Relaxed structures from a DFT study of the ligand transfer F* + In(CH3)3 → CH3* + InF(CH3)2, which hands CH3 to a top Al atom (originally bonded to 3 O and 3 F) on fluorinated α-Al2O3(0001), with 15.3 F per nm²

They can include metastable forms and reference structures, such as a clean host or a free molecule. Learned potentials proposed many of the starting structures, and made any amorphous part.

A slab (Al42C3F42H9InO42), relaxed in r2SCAN+rVV10 with the first 28 atoms held:
139
Lattice="12.5758 0 0 -6.2879 10.891 0 0 0 22.5" pbc="T T F"
F 10.91 0.639 6
F 1.387 1.123 6
F 3.873 1.349 6
F 6.419 2.195 6
F 9.472 2.679 6
F -0.618 2.905 6
F 1.928 3.751 6
F 4.981 4.235 6
F 7.466 4.461 6
F -2.563 5.307 6
F 0.489 5.791 6
F 2.975 6.017 6
F 5.521 6.863 6
F -4.002 7.347 6
F -1.516 7.573 6
F 1.03 8.419 6
F 4.082 8.903 6
F 6.568 9.129 6
F -3.462 9.975 6
F -0.409 10.459 6
F 2.077 10.684 6
Al 5.391 1.038 6.824
Al 0.899 2.593 6.824
Al 8.984 4.149 6.824
Al 4.492 5.705 6.824
Al 0.001 7.261 6.824
Al -4.491 8.817 6.824
Al 3.594 10.373 6.824
Al 2.696 0.519 7.152
Al 10.78 2.075 7.152
Al 6.289 3.63 7.153
Al 1.797 5.186 7.153
Al -2.694 6.742 7.152
Al 5.39 8.298 7.152
Al 0.899 9.854 7.153
O 4.28 0.076 8.065
O 6.779 0.556 8.066
O 9.605 0.924 8.066
O -0.211 1.632 8.066
O 2.287 2.112 8.066
O 5.114 2.48 8.066
O 7.873 3.188 8.066
O 10.371 3.668 8.066
O 0.622 4.036 8.066
O 3.382 4.744 8.066
O 5.88 5.224 8.066
O 8.706 5.591 8.065
O -1.11 6.3 8.066
O 1.389 6.78 8.066
O 4.215 7.147 8.066
O 6.975 7.855 8.065
O -3.102 8.335 8.065
O -0.276 8.703 8.066
O 2.483 9.411 8.066
O 4.981 9.891 8.065
O -4.767 10.259 8.065
Al 0 0 8.88
Al 8.085 1.556 8.882
Al 3.595 3.112 8.882
Al -0.898 4.667 8.882
Al 7.187 6.223 8.881
Al 2.695 7.779 8.881
Al -1.796 9.336 8.881
Al 5.392 1.037 9.425
Al 0.899 2.594 9.426
Al 8.983 4.148 9.425
Al 4.492 5.704 9.426
Al 0.001 7.261 9.426
Al -4.491 8.816 9.423
Al 3.593 10.374 9.425
O 8.362 0.113 10.242
O 11.189 0.483 10.242
O 1.113 0.961 10.243
O 3.871 1.669 10.239
O 6.697 2.039 10.242
O 9.197 2.517 10.242
O -0.621 3.225 10.241
O 2.206 3.594 10.243
O 4.705 4.072 10.243
O 7.463 4.78 10.242
O -2.285 5.15 10.24
O 0.214 5.629 10.243
O 2.973 6.336 10.243
O 5.799 6.706 10.242
O 8.298 7.183 10.239
O -1.52 7.892 10.243
O 1.308 8.261 10.242
O 3.807 8.741 10.24
O 6.564 9.45 10.238
O -3.183 9.817 10.238
O -0.684 10.296 10.241
Al 2.698 0.519 11.152
Al 10.781 2.076 11.164
Al 6.288 3.63 11.165
Al 1.798 5.186 11.165
Al -2.695 6.741 11.156
Al 5.39 8.3 11.155
Al 0.9 9.853 11.164
Al 0 0.002 11.476
Al 8.086 1.556 11.477
Al 3.593 3.111 11.479
Al -0.897 4.67 11.478
Al 7.186 6.223 11.478
Al 2.697 7.779 11.478
Al -1.794 9.335 11.477
F 7.056 0.401 12.31
F 9.602 1.242 12.311
F -0.481 1.471 12.308
F 2.562 1.951 12.308
F 5.107 2.795 12.31
F 7.6 3.025 12.311
F -1.927 3.514 12.308
F 0.617 4.355 12.312
F 3.109 4.579 12.313
F 6.156 5.07 12.311
F 8.704 5.907 12.305
F -1.387 6.141 12.309
F 1.669 6.624 12.313
F 4.216 7.468 12.309
F 6.712 7.706 12.299
F -2.84 8.185 12.306
F -0.282 9.019 12.31
F 2.209 9.247 12.31
F 5.26 9.735 12.308
F -4.766 10.559 12.302
F -2.281 10.809 12.302
H 0.942 0.759 14.847
H 7.961 6.334 14.785
H -2.033 10.311 14.833
H 5.824 10.562 14.776
H 6.305 6.978 14.891
H -1.777 8.55 14.851
In -4.472 9.058 15.21
C 7.311 7.037 15.306
C -2.325 9.374 15.309
C -5.81 10.767 15.287
H 0.244 0.102 16.33
H 7.263 6.728 16.354
H -2.026 9.428 16.359

A slab (Al42C3F42H9InO42), relaxed in r2SCAN+rVV10 with the first 28 atoms held:
139
Lattice="12.5758 0 0 -6.2879 10.891 0 0 0 22.5" pbc="T T F"
F 10.91 0.639 6
F 1.387 1.123 6
F 3.873 1.349 6
F 6.419 2.195 6
F 9.472 2.679 6
F -0.618 2.905 6
F 1.928 3.751 6
F 4.981 4.235 6
F 7.466 4.461 6
F -2.563 5.307 6
F 0.489 5.791 6
F 2.975 6.017 6
F 5.521 6.863 6
F -4.002 7.347 6
F -1.516 7.573 6
F 1.03 8.419 6
F 4.082 8.903 6
F 6.568 9.129 6
F -3.462 9.975 6
F -0.409 10.459 6
F 2.077 10.684 6
Al 5.391 1.038 6.824
Al 0.899 2.593 6.824
Al 8.984 4.149 6.824
Al 4.492 5.705 6.824
Al 0.001 7.261 6.824
Al -4.491 8.817 6.824
Al 3.594 10.373 6.824
Al 2.696 0.519 7.153
Al 10.78 2.075 7.152
Al 6.289 3.631 7.153
Al 1.798 5.186 7.153
Al -2.694 6.742 7.153
Al 5.39 8.298 7.153
Al 0.899 9.854 7.153
O 4.28 0.076 8.066
O 6.778 0.556 8.066
O 9.605 0.924 8.066
O -0.211 1.632 8.066
O 2.287 2.111 8.066
O 5.113 2.48 8.066
O 7.873 3.188 8.065
O 10.372 3.668 8.066
O 0.622 4.035 8.066
O 3.382 4.744 8.065
O 5.88 5.224 8.065
O 8.707 5.592 8.066
O -1.11 6.3 8.065
O 1.388 6.78 8.065
O 4.215 7.147 8.065
O 6.975 7.856 8.066
O -3.103 8.336 8.066
O -0.276 8.703 8.066
O 2.483 9.411 8.065
O 4.982 9.891 8.066
O -4.767 10.26 8.066
Al 0.002 0 8.88
Al 8.084 1.556 8.881
Al 3.595 3.112 8.882
Al -0.897 4.669 8.881
Al 7.187 6.224 8.882
Al 2.695 7.779 8.881
Al -1.795 9.335 8.882
Al 5.391 1.037 9.426
Al 0.901 2.593 9.425
Al 8.982 4.152 9.424
Al 4.492 5.705 9.425
Al 0.001 7.261 9.426
Al -4.489 8.816 9.426
Al 3.593 10.372 9.425
O 8.361 0.113 10.241
O 11.192 0.484 10.24
O 1.11 0.963 10.246
O 3.87 1.668 10.242
O 6.697 2.038 10.242
O 9.196 2.518 10.238
O -0.621 3.222 10.24
O 2.207 3.594 10.24
O 4.706 4.073 10.241
O 7.463 4.781 10.241
O -2.285 5.148 10.244
O 0.213 5.628 10.239
O 2.972 6.336 10.24
O 5.799 6.706 10.241
O 8.299 7.184 10.243
O -1.519 7.891 10.243
O 1.307 8.262 10.241
O 3.807 8.74 10.24
O 6.565 9.447 10.24
O -3.184 9.818 10.242
O -0.684 10.296 10.242
Al 10.777 2.076 11.142
Al 2.697 0.519 11.164
Al 6.289 3.631 11.163
Al 1.799 5.186 11.161
Al -2.694 6.742 11.166
Al 5.389 8.295 11.161
Al 0.899 9.854 11.164
Al 8.084 1.556 11.479
Al 3.595 3.112 11.478
Al -0.896 4.667 11.477
Al 7.187 6.225 11.479
Al 2.695 7.779 11.477
Al -1.795 9.335 11.478
Al -6.286 10.885 11.476
F 7.059 0.4 12.313
F 9.61 1.233 12.294
F -0.493 1.463 12.327
F 2.564 1.958 12.312
F 5.11 2.798 12.31
F 7.604 3.028 12.306
F -1.922 3.503 12.311
F 0.621 4.348 12.299
F 3.109 4.581 12.309
F 6.157 5.069 12.31
F 8.702 5.908 12.312
F -1.383 6.133 12.313
F 1.664 6.624 12.308
F 4.21 7.463 12.308
F 6.7 7.695 12.309
F -2.824 8.18 12.312
F -0.28 9.022 12.311
F 2.212 9.248 12.31
F 5.249 9.737 12.299
F -4.772 10.576 12.309
F -2.282 10.804 12.311
H 8.998 2.889 14.667
H 1.091 3.187 14.705
H -5.742 10.442 14.728
H 8.712 1.151 14.924
H -0.278 4.29 14.957
H 5.199 9.806 15.011
In 11.412 1.678 15.204
C 9.268 2.022 15.271
C 0.194 3.368 15.297
C 5.927 10.554 15.322
H 8.968 2.227 16.301
H 0.502 3.513 16.336
H 6.194 10.353 16.362

A slab (Al42CF41H3O42), relaxed in r2SCAN+rVV10 with the first 28 atoms held:
129
Lattice="12.5758 0 0 -6.2879 10.891 0 0 0 22.5" pbc="T T F"
F 10.91 0.639 6
F 1.387 1.123 6
F 3.873 1.349 6
F 6.419 2.195 6
F 9.472 2.679 6
F -0.618 2.905 6
F 1.928 3.751 6
F 4.981 4.235 6
F 7.466 4.461 6
F -2.563 5.307 6
F 0.489 5.791 6
F 2.975 6.017 6
F 5.521 6.863 6
F -4.002 7.347 6
F -1.516 7.573 6
F 1.03 8.419 6
F 4.082 8.903 6
F 6.568 9.129 6
F -3.462 9.975 6
F -0.409 10.459 6
F 2.077 10.684 6
Al 5.391 1.038 6.824
Al 0.899 2.593 6.824
Al 8.984 4.149 6.824
Al 4.492 5.705 6.824
Al 0.001 7.261 6.824
Al -4.491 8.817 6.824
Al 3.594 10.373 6.824
Al 2.694 0.519 7.153
Al 10.782 2.072 7.156
Al 6.289 3.63 7.152
Al 1.797 5.187 7.152
Al -2.695 6.743 7.151
Al 5.391 8.3 7.154
Al 0.899 9.854 7.151
O 4.281 0.077 8.062
O 6.779 0.558 8.064
O 9.607 0.923 8.067
O -0.212 1.631 8.075
O 2.285 2.112 8.067
O 5.113 2.481 8.064
O 7.875 3.187 8.066
O 10.374 3.665 8.068
O 0.619 4.034 8.069
O 3.38 4.743 8.065
O 5.88 5.223 8.065
O 8.707 5.59 8.064
O -1.109 6.301 8.062
O 1.389 6.78 8.064
O 4.215 7.147 8.064
O 6.974 7.856 8.064
O -3.103 8.334 8.061
O -0.276 8.703 8.064
O 2.482 9.412 8.063
O 4.98 9.895 8.07
O -4.768 10.262 8.069
Al 8.089 1.555 8.879
Al 3.593 3.111 8.878
Al -0.9 4.672 8.875
Al 7.189 6.223 8.877
Al 2.696 7.782 8.878
Al -1.798 9.335 8.875
Al -6.286 10.887 8.905
Al 5.391 1.036 9.421
Al 0.893 2.594 9.431
Al 8.986 4.14 9.43
Al 4.493 5.706 9.423
Al 0.002 7.263 9.422
Al -4.496 8.821 9.426
Al 3.594 10.376 9.427
O 8.357 0.112 10.236
O 3.869 1.668 10.236
O 6.691 2.042 10.237
O 9.2 2.51 10.249
O 2.201 3.594 10.248
O 4.702 4.074 10.241
O 7.464 4.779 10.241
O -2.285 5.157 10.23
O 0.214 5.629 10.236
O 2.972 6.335 10.238
O 5.801 6.706 10.236
O 8.298 7.187 10.237
O -1.518 7.891 10.237
O 1.309 8.261 10.239
O 3.806 8.74 10.236
O 6.56 9.457 10.236
O -3.173 9.815 10.224
O -0.68 10.294 10.235
O 11.183 0.486 10.264
O 1.106 0.973 10.263
O -0.617 3.217 10.272
Al 2.7 0.505 11.148
Al 10.797 2.05 11.215
Al 6.285 3.635 11.16
Al 1.798 5.194 11.158
Al -2.698 6.749 11.154
Al 5.398 8.303 11.151
Al 0.9 9.853 11.157
Al -0.022 0.045 11.532
Al 8.067 1.56 11.462
Al 3.593 3.109 11.471
Al -0.909 4.681 11.463
Al 7.187 6.224 11.472
Al 2.703 7.784 11.472
Al -1.789 9.333 11.468
F 7.042 0.401 12.301
F 9.554 1.23 12.322
F 2.583 1.939 12.316
F 5.106 2.801 12.309
F 7.589 3.026 12.31
F -1.977 3.553 12.293
F 0.603 4.396 12.323
F 3.098 4.571 12.315
F 6.156 5.072 12.309
F 8.703 5.912 12.306
F -1.388 6.147 12.303
F 1.673 6.631 12.309
F 4.215 7.455 12.3
F 6.705 7.69 12.306
F -2.825 8.186 12.303
F -0.277 9.015 12.305
F 2.214 9.252 12.307
F 5.248 9.708 12.306
F -4.731 10.501 12.257
F -2.266 10.804 12.298
C -0.386 1.509 12.888
H 0.344 2.309 12.942
H 0.036 0.723 13.532
H 11.331 1.79 13.49
